Computed values

added oxygen atom in amorphous Ta50C25N25, single cell, highest saddle point on the lowest-barrier percolation path, Ta neighbors at 1.92, 2.01 and 2.09 Å, no ZPE correction by PBEsol on rescaled r²SCAN geometries (remark: not checked against measurements; a saddle's energy may be too low, if the glass itself settled; a most stable site has a host atom moved to another place, and a lower one may have been missed; for H in metallic glasses such barriers are mostly above the measured ones; a learned potential made the glass) → activation barrier for diffusion 2.77 eV
an extra N atom in amorphous Ru72B28, in one cell, at the highest saddle of the easiest endless path, with nearby atoms Ru 1.90, Ru 1.92, Ru 2.00, Ru 2.03, B 2.05 Å away, without zero-point energy by PBEsol on rescaled r²SCAN geometries (remark: not checked against measurements; a most stable site has a host atom moved to another place, and a lower one may have been missed; for H in metallic glasses such barriers are mostly above the measured ones; a learned potential made the glass) → activation barrier for diffusion 1.60 eV
added boron atom in amorphous WN, in one cell, at the highest saddle of the easiest endless path, with nearby atoms N 1.48, N 1.50, W 2.14, W 2.31, W 2.60 Å away, without zero-point energy by DFT (r2SCAN) (remark: not checked against measurements; a most stable site has a host atom moved to another place, and a lower one may have been missed; for H in metallic glasses such barriers are mostly above the measured ones; a learned potential made the glass) → activation barrier for diffusion 2.76 eV
added argon atom in amorphous TiN, in one cell, at the highest saddle of the easiest endless path, with nearby atoms N 2.36, N 2.37, Ti 2.37, Ti 2.39, Ti 2.48, N 2.55, N 2.60, Ti 2.72 Å away, without zero-point energy by PBEsol on rescaled r²SCAN geometries (remark: not checked against measurements; the glass itself settled at a site, which makes this unsure; a most stable site has a host atom moved to another place, and a lower one may have been missed; for H in metallic glasses such barriers are mostly above the measured ones; a learned potential made the glass) → activation barrier for diffusion 5.07 eV